First-principles data

Compound & Case & Method & Remark & Result \\
\hline
Si0.5Ge0.5(100), with OH on each dimer's Si and H on its Ge, on alternate sides of the row & reaction O-H* + HfCl4 → O-HfCl3* + HCl (first ligand exchange), 1.22 nm² surface cell & r2SCAN+rVV10 & one random arrangement of the alloy & zero-point energy correction to the activation energy from the adsorbed state -0.14 eV; ΔZPE of the transition state relative to the separated reactants -0.11 eV; change in the pre-reaction adsorption energy on including ZPE 0.03 eV; zero-point correction to ΔE$_{rxn}$, from the separated reactants to the separated products -0.11 eV \\
H-terminated Si(001)-(2×1) & reaction H* + H* → H2(g) (recombinative desorption) with one atom from each of two neighbouring top atoms that aren't dimerised (SiH-H and SiH-H), 2.36 nm² surface cell & r2SCAN+rVV10 & - & zero-point energy correction to the activation energy -0.10 eV; zero-point vibrational energy (ZPVE) correction to the reaction energy for forming the separated products -0.14 eV \\
β-Si$_3$N$_4$(0001) (NH$_2$: 6.0 nm⁻², NH: 6.0 nm⁻²) & etch step (*N)2(*NH)Sn(NH2) + HF(g) + H2O(g) → (*N)2(*NH)SnF + H2O(g) + NH3(g) (HF replacing NH2, with H2O as the proton's relay; Sn in place of the reacting Si atom), 1.50 nm² surface cell & r2SCAN+rVV10 & - & zero-point correction to the activation barrier (from an intermediate) 0.03 eV; ZPE(TS) − ZPE(separated reactants) 0.08 eV; zero-point energy correction to the co-adsorption energy of the two reactant molecules 0.21 eV; change in zero-point energy from isolated reactants to isolated products 0.04 eV \\
Mo(110) with 0.9 I/nm² on the terrace & etch step *MoI2 + *I → MoI3(g) (the Mo is an adatom, and takes I from the terrace), 1.12 nm² surface cell & r2SCAN+rVV10 & - & ZPE correction to the activation energy -0.01 eV \\